Compound  Symmetry  System  Method  Remark  Net magnetic moment [μB/atom]  experimental value
CuNiO2  No. 10  fixed MnNiO2 cell  LDA  -  0.00  -
B2 CoFe  -  -  rev-vdW-DF2  -  2.21  saturation moment per atom = 2.35 μB (CsCl type (B2), atomically ordered)
PtSe2Te2Ti  No. 164  -  HSE06  -  0.03  -
copper thiochromite (CuCr2S4)  No. 227  -  PBE  -  0.72  saturation moment per atom = 0.654 μB (normal spinel)
Co3Li2NiO8  No. 160  -  PBEsol  -  0.06  -
Fe2Th  No. 227  under 12 GPa  r2SCAN+rVV10  -  1.15  -
V2SSe3  P3m1  -2% biaxial strain in the (0001) plane  optB86b-vdW  -  0.26  -
PSe3Ti  No. 148  -  r2SCAN  -  0.21  -
wüstite (ferrous oxide)  -  (111) in-plane biaxial strain of +0.8%  WC  -  2.00  -
CuMnNi2  No. 65  -  PBE  not the ground state; doubtful  0.95  -
cubic nickel monoxide  -  (110) in-plane biaxial strain of -1.6%  r2SCAN  not the ground state  1.00  -
CaNi2  Fd-3m  on the lattice of CaPd2  LDA  -  0.08  -
manganese(II) selenide (MnSe)  No. 166  (0001) in-plane biaxial strain of -1%  WC  -  0.00  -
iron diantimonide (FeSb2)  No. 140  -  rVV10  not the ground state  0.76  -
Fe2Ga7Mg3  No. 15  -  PBE  -  0.00  -
CCrNTi  No. 160  fixed TiMoCN cell  PBE  -  0.56  -
Nb2TiVO8  Cm  -2.4% biaxial strain in the (001) plane, other dimensions held  HSE06  -  0.17  -
Bi2SrV  No. 139  (001) in-plane biaxial strain of -1%  PBEsol  -  0.71  -
cobalt diiodide (CoI2)  -  2D form  rSCAN  -  1.00  -
Fe2NiPd  No. 123  -  revTPSS  -  1.65  -
pyrophanite (MnTiO3)  R-3  +2.25% shear strain between [1-100] and [11-20]  PBE  -  0.00  -
Na2O6TeV  No. 146  -  r2SCAN  -  0.00  -
Ca4O9V2  No. 176  -  r2SCAN  -  0.00  -
antiperovskite Fe3GaN  No. 221  -  PBEsol  -  1.01  -
MnS3Sb  No. 148  (0001) in-plane biaxial strain of -1.6%  r2SCAN+rVV10  -  0.00  -
MoReSe4  P-6m2  -  revPBE  -  0.08  -
CoCu  No. 166  fixed RhCo cell  PBEsol  doubtful  0.84  -
Mn3Sb2Ta3  No. 25  (010) biaxial strain, ε∥ = +2.4%, ε⊥ = 0  PBE  -  0.74  -
NaTiNBr  R3m  -1.5% biaxial strain in the (0001) plane  AM05  -  0.21  -
B2FeNi  No. 74  (001) in-plane biaxial strain of +3%  LDA  -  0.17  -
FeNbO6Pb2  No. 123  -  revPBE  not the ground state  0.42  -
Fe3CoPdAu  Amm2  -  PBEsol  -  1.70  -